DFT results

| Crystal | Space group | Method | Result |
|---|---|---|---|
| ZnPd2PtO6 | Cmmm | DFT-r2SCAN | mean phonon frequency ⟨ω⟩ for Zn atoms 134 cm⁻¹; mean phonon frequency ⟨ω⟩ for Pd atoms 258 cm⁻¹; mean phonon frequency ⟨ω⟩ for Pt atoms 168 cm⁻¹; mean phonon frequency ⟨ω⟩ for O atoms 499 cm⁻¹ |
| MgCdSe2 | Pmc21 | r²SCAN+rVV10 | mean phonon frequency ⟨ω⟩ for Mg atoms 249 cm⁻¹; mean phonon frequency ⟨ω⟩ for Cd atoms 100 cm⁻¹; mean phonon frequency ⟨ω⟩ for Se atoms 141 cm⁻¹ |
| calcium zirconium borate | R-3 | DFT-r2SCAN | mean phonon frequency ⟨ω⟩ for Ca atoms 203 cm⁻¹; mean phonon frequency ⟨ω⟩ for Zr atoms 217 cm⁻¹; mean phonon frequency ⟨ω⟩ for B atoms 894 cm⁻¹; mean phonon frequency ⟨ω⟩ for O atoms 492 cm⁻¹ |
| CuCoFeF6 | P42nm | r²SCAN+U | mean phonon frequency ⟨ω⟩ for Cu atoms 194 cm⁻¹; mean phonon frequency ⟨ω⟩ for Co atoms 218 cm⁻¹; mean phonon frequency ⟨ω⟩ for Fe atoms 223 cm⁻¹; mean phonon frequency ⟨ω⟩ for F atoms 277 cm⁻¹ |
| rhombohedral perovskite lanthanum orthochromite | - | r²SCAN+U | mean phonon frequency ⟨ω⟩ for La atoms 128 cm⁻¹; mean phonon frequency ⟨ω⟩ for Cr atoms 330 cm⁻¹; mean phonon frequency ⟨ω⟩ for O atoms 411 cm⁻¹ |
| BaUO2(PO4)F | P21/c | DFT-r2SCAN | mean phonon frequency ⟨ω⟩ for Ba atoms 87 cm⁻¹; mean phonon frequency ⟨ω⟩ for U atoms 148 cm⁻¹; mean phonon frequency ⟨ω⟩ for P atoms 635 cm⁻¹; mean phonon frequency ⟨ω⟩ for O atoms 462 cm⁻¹; mean phonon frequency ⟨ω⟩ for F atoms 255 cm⁻¹ |
| Bi2Hg3S2Cl8 | C2/m | r²SCAN+rVV10 | mean phonon frequency ⟨ω⟩ for Bi atoms 81 cm⁻¹; mean phonon frequency ⟨ω⟩ for Hg atoms 71 cm⁻¹; mean phonon frequency ⟨ω⟩ for S atoms 281 cm⁻¹; mean phonon frequency ⟨ω⟩ for Cl atoms 147 cm⁻¹ |
| HfNiGe | F-43m | DFT-r2SCAN | mean phonon frequency ⟨ω⟩ for Hf atoms 135 cm⁻¹; mean phonon frequency ⟨ω⟩ for Ni atoms 224 cm⁻¹; mean phonon frequency ⟨ω⟩ for Ge atoms 192 cm⁻¹ |
| Cu2CdGeTe4 | I-42m | r²SCAN+rVV10 | first moment of the normalized phonon density of states 124 cm⁻¹; Debye temperature θD from the average phonon frequency 237 K; max. phononic bandgap width 29 cm⁻¹; vibrational zero-point energy 23.0 meV per atom; constant-volume specific heat capacity at 298 K 0.234 J/g·K |
| BaMo3(BO3)4 | C2 | r²SCAN+U | mean phonon frequency ⟨ω⟩ for Ba atoms 114 cm⁻¹; mean phonon frequency ⟨ω⟩ for Mo atoms 228 cm⁻¹; mean phonon frequency ⟨ω⟩ for B atoms 884 cm⁻¹; mean phonon frequency ⟨ω⟩ for O atoms 498 cm⁻¹ |
| Ba2InOsO6 | Fm-3m | DFT-r2SCAN | mean phonon frequency ⟨ω⟩ for Ba atoms 106 cm⁻¹; mean phonon frequency ⟨ω⟩ for In atoms 187 cm⁻¹; mean phonon frequency ⟨ω⟩ for Os atoms 197 cm⁻¹; mean phonon frequency ⟨ω⟩ for O atoms 378 cm⁻¹ |
| Ag2HgGeS4 | I-42m | DFT-r2SCAN | mean phonon frequency ⟨ω⟩ for Ag atoms 67 cm⁻¹; mean phonon frequency ⟨ω⟩ for Hg atoms 52 cm⁻¹; mean phonon frequency ⟨ω⟩ for Ge atoms 201 cm⁻¹; mean phonon frequency ⟨ω⟩ for S atoms 247 cm⁻¹ |
| GdGaGe2O7 | P21/c | DFT-r2SCAN | mean phonon frequency ⟨ω⟩ for Gd atoms 132 cm⁻¹; mean phonon frequency ⟨ω⟩ for Ga atoms 244 cm⁻¹; mean phonon frequency ⟨ω⟩ for Ge atoms 303 cm⁻¹; mean phonon frequency ⟨ω⟩ for O atoms 474 cm⁻¹ |
| calcium dihydrogen pyrophosphate | C2/c | DFT-r2SCAN | mean phonon frequency ⟨ω⟩ for Ca atoms 221 cm⁻¹; mean phonon frequency ⟨ω⟩ for H atoms 1594 cm⁻¹; mean phonon frequency ⟨ω⟩ for P atoms 636 cm⁻¹; mean phonon frequency ⟨ω⟩ for O atoms 511 cm⁻¹ |
| K2CuNbSe4 | Fddd | r²SCAN+rVV10 | mean phonon frequency ⟨ω⟩ for K atoms 92 cm⁻¹; mean phonon frequency ⟨ω⟩ for Cu atoms 134 cm⁻¹; mean phonon frequency ⟨ω⟩ for Nb atoms 229 cm⁻¹; mean phonon frequency ⟨ω⟩ for Se atoms 135 cm⁻¹ |
| CaYAuTe3 | P21/m | r²SCAN+rVV10 | mean phonon frequency ⟨ω⟩ for Ca atoms 144 cm⁻¹; mean phonon frequency ⟨ω⟩ for Y atoms 133 cm⁻¹; mean phonon frequency ⟨ω⟩ for Au atoms 48 cm⁻¹; mean phonon frequency ⟨ω⟩ for Te atoms 101 cm⁻¹ |
| Ni5Ir | P-62m | DFT-r2SCAN | mean phonon frequency ⟨ω⟩ for Ni atoms 198 cm⁻¹; mean phonon frequency ⟨ω⟩ for Ir atoms 137 cm⁻¹ |
| Hf2FeNiBi2 | I-42d | DFT-r2SCAN | mean phonon frequency ⟨ω⟩ for Hf atoms 121 cm⁻¹; mean phonon frequency ⟨ω⟩ for Fe atoms 232 cm⁻¹; mean phonon frequency ⟨ω⟩ for Ni atoms 196 cm⁻¹; mean phonon frequency ⟨ω⟩ for Bi atoms 115 cm⁻¹ |
| PtSO4 | P42/m | DFT-r2SCAN | mean phonon frequency ⟨ω⟩ for Pt atoms 143 cm⁻¹; mean phonon frequency ⟨ω⟩ for S atoms 671 cm⁻¹; mean phonon frequency ⟨ω⟩ for O atoms 555 cm⁻¹ |
| K2SnAs2S6 | P-3 | r²SCAN+rVV10 | mean phonon frequency ⟨ω⟩ for K atoms 108 cm⁻¹; mean phonon frequency ⟨ω⟩ for Sn atoms 136 cm⁻¹; mean phonon frequency ⟨ω⟩ for As atoms 173 cm⁻¹; mean phonon frequency ⟨ω⟩ for S atoms 225 cm⁻¹ |
| Ag2AlCr2S6 | C2/m | DFT-r2SCAN | first moment of the normalized phonon density of states 229 cm⁻¹; Debye temperature θD from the average phonon frequency 438 K; max. phononic bandgap width 0 cm⁻¹; vibrational zero-point energy 42.5 meV per atom; constant-volume specific heat capacity at 298 K 0.451 J/g·K |
| LiHC2O2 | P-1 | DFT-r2SCAN | mean phonon frequency ⟨ω⟩ for Li atoms 396 cm⁻¹; mean phonon frequency ⟨ω⟩ for H atoms 1634 cm⁻¹; mean phonon frequency ⟨ω⟩ for C atoms 903 cm⁻¹; mean phonon frequency ⟨ω⟩ for O atoms 497 cm⁻¹ |
| Ag2Ru2O7 | C2/m | DFT-r2SCAN | mean phonon frequency ⟨ω⟩ for Ag atoms 98 cm⁻¹; mean phonon frequency ⟨ω⟩ for Ru atoms 262 cm⁻¹; mean phonon frequency ⟨ω⟩ for O atoms 403 cm⁻¹ |
| Pt4SeS3 | P-4m2 | DFT-r2SCAN | mean phonon frequency ⟨ω⟩ for Pt atoms 127 cm⁻¹; mean phonon frequency ⟨ω⟩ for Se atoms 230 cm⁻¹; mean phonon frequency ⟨ω⟩ for S atoms 363 cm⁻¹ |
| Mo5Ge3C | P63/mcm | DFT-r2SCAN | mean phonon frequency ⟨ω⟩ for Mo atoms 180 cm⁻¹; mean phonon frequency ⟨ω⟩ for Ge atoms 201 cm⁻¹; mean phonon frequency ⟨ω⟩ for C atoms 545 cm⁻¹ |
| Sr4SeS3 | C2/m | r²SCAN+rVV10 | mean phonon frequency ⟨ω⟩ for Sr atoms 122 cm⁻¹; mean phonon frequency ⟨ω⟩ for Se atoms 130 cm⁻¹; mean phonon frequency ⟨ω⟩ for S atoms 199 cm⁻¹ |
| SrAu2F8 | I422 | DFT-r2SCAN | mean phonon frequency ⟨ω⟩ for Sr atoms 134 cm⁻¹; mean phonon frequency ⟨ω⟩ for Au atoms 144 cm⁻¹; mean phonon frequency ⟨ω⟩ for F atoms 306 cm⁻¹ |
| C12H4F6 | C2/c | r²SCAN+rVV10 | mean phonon frequency ⟨ω⟩ for C atoms 899 cm⁻¹; mean phonon frequency ⟨ω⟩ for H atoms 1624 cm⁻¹; mean phonon frequency ⟨ω⟩ for F atoms 365 cm⁻¹ |
| Ga4Sb3As | P-43m | r²SCAN+rVV10 | mean phonon frequency ⟨ω⟩ for Ga atoms 166 cm⁻¹; mean phonon frequency ⟨ω⟩ for Sb atoms 133 cm⁻¹; mean phonon frequency ⟨ω⟩ for As atoms 172 cm⁻¹ |
| Y4N2Te2S | C2/m | DFT-r2SCAN | mean phonon frequency ⟨ω⟩ for Y atoms 162 cm⁻¹; mean phonon frequency ⟨ω⟩ for N atoms 460 cm⁻¹; mean phonon frequency ⟨ω⟩ for Te atoms 100 cm⁻¹; mean phonon frequency ⟨ω⟩ for S atoms 224 cm⁻¹ |
| YCuSe2 | P3m1 | DFT-r2SCAN | mean phonon frequency ⟨ω⟩ for Y atoms 141 cm⁻¹; mean phonon frequency ⟨ω⟩ for Cu atoms 110 cm⁻¹; mean phonon frequency ⟨ω⟩ for Se atoms 149 cm⁻¹ |
| half-Heusler TaRuSb | - | DFT-r2SCAN | mean phonon frequency ⟨ω⟩ for Ta atoms 140 cm⁻¹; mean phonon frequency ⟨ω⟩ for Ru atoms 205 cm⁻¹; mean phonon frequency ⟨ω⟩ for Sb atoms 165 cm⁻¹ |